W2MoO6 (space group P-31m, trigonal) by RPA@r2SCAN → heat of formation -1.84 eV atom⁻¹
In3AuAl3Ge2 (space group P-62m, hexagonal) by MS1 (remark: doubtful) → density of states within about 0.2 eV of the Fermi energy 0.350 states/eV per atom
iron digermanide (space group I4/mcm, tetragonal), +1.5% shear, axes [110] and [001] by GGA-PBEsol → density of states within about 0.2 eV of the Fermi energy 0.487 states/eV per atom, electron spin polarization in an energy window around EF -25.23 %, highest spin magnetic moment among all atomic sites 1.168 μ_B, E_strained − E_unstrained 0.601 meV atom⁻¹, σ_shear 0.934 GPa [experiment: unstrained FeGe2 (I4/mcm): ordered moment 1 μB (for Fe, 4.2 K, approximate)]
Ni3Cd (space group I4/mmm), on the lattice of Ni3Zn by BEEF-vdW → net spin moment 0.20 μB per atom
Cd2Ge3O8 (space group C2/m, monoclinic) by GGA-PBEsol (remark: doubtful) → harmonic mean of the directional hole effective masses 1.828 mₑ
Al4NP2As (space group Pmm2, orthorhombic) by AFQMC → cohesive energy Ec 4.368 eV atom⁻¹
Fe2NiB (space group I-4, tetragonal), uniaxial strain ∥ [001]: -0.5% by HSE → net spin moment 1.56 μB per atom
Be2CdZn2Se5 (space group I-4m2, tetragonal) by PET-OMat-S (machine-learned potential) → G_Hill 29.24 GPa, Hill Young's modulus EH 75.29 GPa, C11 102.2 GPa, C12 25.50 GPa, C13 46.37 GPa, C33 91.55 GPa
Zr4HfMoN6 (space group C2/m, monoclinic) by r²SCAN → average distance from the Mo site to its 4 nearest neighbors 2.110 Å
LiIn2BiSe2 (space group I-4m2, tetragonal) by HSE → average volume per atom 30.0 Å³/atom
Sr4CaZn (space group P4/mmm) by HSE → density of states within about 0.2 eV of the Fermi energy 0.999 states/eV per atom, G_Hill 7.54 GPa, Hill Young's modulus EH 19.34 GPa, C11 26.62 GPa, C12 6.44 GPa, C13 11.50 GPa
CoPdCu4Zn6 (space group I4/mmm) by r2SCAN+rVV10 → average volume per atom 12.4 Å³/atom
Y3ZnN (space group P4/mmm, tetragonal) by r²SCAN → average volume per atom 20.9 Å³/atom
LaTaO4 (space group Pbca) by rev-vdW-DF2 → harmonic mean of the directional hole effective masses 2.207 mₑ
Mg2Pb3Se4Te (space group Imm2, orthorhombic) by r²SCAN → average volume per atom 35.2 Å³/atom
Mn2Co3Al (space group Cmmm, orthorhombic), uniaxial strain ∥ [001]: -1% by PET-OMat-S (machine-learned potential) → average volume per atom 11.5 Å³/atom
C2I4 (space group P2_1/c, monoclinic), at 2 GPa by HSE06+D3 → average volume per atom 29.4 Å³/atom
Ti4Al (space group I4/mmm, tetragonal) by GGA-PBEsol → average volume per atom 16.4 Å³/atom
C10H8BI2N2 (space group P-1, triclinic) by rVV10 → bulk modulus 13 GPa
Li4SiGeS6 (space group P1, triclinic) by HSE (remark: doubtful: it includes the strain energy of another functional's geometry) → heat of formation -1.07 eV atom⁻¹
UCd2O5 (space group C2/c, monoclinic) by HSE → calculated E_gap 3.93 eV
lanthanum stannate (space group Fd-3m, cubic), uniaxial strain ∥ [110]: -1.5% by HSE → calculated direct band gap 4.518 eV, E_strained − E_unstrained 2.416 meV atom⁻¹, uniaxial stress σ (positive in tension) -3.584 GPa [experiment: unstrained La2Sn2O7 (cubic, Fd-3m): optical gap 3.93 eV (hydrothermal powder, 13 nm crystallites, from absorption edge, UV-vis diffuse reflectance)]
RuPd3Pt2Si3 (space group Amm2, orthorhombic) by LAK (remark: doubtful: it includes the strain energy of another functional's geometry) → heat of formation -0.57 eV atom⁻¹
NdZnIn3 (space group I4mm, tetragonal) by GGA-PBEsol → average volume per atom 23.9 Å³/atom